Pt3Rh3Mg4In2 in Pmma, 2 + 2 superlattice; r2SCAN; heat of formation -0.7 eV/atom